Simulation summary

## atom of arsenic moving along Si(III)-O-Si(IV) bridge 6 (bridging angle 131°) at the model A interface between (110)-oriented silicon and SiO$_2$
HSE06 results
ΔE$_f$ referenced to the same atom in the Si crystal: 3.19 eV

## Ge jump along the O-Si⁴⁺-O unit around site 12 (Si-O-Si bond angles of 128° and 127°) in model D of the Si(110)-SiO$_2$ interface
HSE06 results
ΔE$_f$ referenced to the same atom in the Si crystal: 3.88 eV
final-state energy relative to the initial state of the hop: 0.950 eV
diffusion barrier: 2.86 eV

## Ar migration along the Si⁰–Si³⁺–O path at a thick Si(001)/SiO$_2$ interface (model F, entry 7, Si–Si bond length 2.35 Å, Si–O–Si bond angle 131°)
HSE06 results
ΔE$_f$ referenced to the same atom in the Si crystal: -5.88 eV
final-state energy relative to the initial state of the hop: -0.580 eV
diffusion barrier: 0.0500 eV

## migration of fluorine via Si⁰–Si³⁺–O in model H of the thick SiO$_2$/Si(001) interface (entry 22: d(Si–Si) = 2.42 Å, ∠Si–O–Si = 142°)
HSE06 (VASP, on a learned potential's structure, mesh: 2) results
ΔE$_f$ referenced to the same atom in the Si crystal: -1.39 eV

## B hopping along Si³⁺-Si³⁺-Se(for O) at a thick Si(001)/SiO2 interface, model G (entry 3: Si-Si 2.28 Å, Si-O-Si 126°)
HSE06 results
ΔE$_f$ referenced to the same atom in the Si crystal: 2.13 eV
final-state energy relative to the initial state of the hop: 0.850 eV
diffusion barrier: 1.93 eV

## Si diffusion step along Si⁰–Si³⁺–O in SiO$_2$/Si(001) interface model A (entry 1, d(Si–Si) = 2.39 Å, ∠Si–O–Si = 118°)
HSE06 (VASP, on relaxed structures, arrangements: 3, hybrid on mesh: True) results
ΔE$_f$ referenced to the same atom in the Si crystal: 3.57 eV

## elementary phosphorus diffusion step along Si(2+)-O-Si(3+) at the interface between (110) silicon and SiO$_2$ (model A, across site 30, bridge angle 151°)
r²SCAN (VASP, on a learned potential's structure) results
ΔE$_f$ referenced to the same atom in the Si crystal: 4.24 eV

## B hopping along Si²⁺-O-Si⁴⁺ at a Si(001)/SiO2 interface, model B (across 21: Si-O-Si 150°)
HSE06 results
ΔE$_f$ referenced to the same atom in the Si crystal: 3.18 eV
final-state energy relative to the initial state of the hop: 0.340 eV
diffusion barrier: 0.6 eV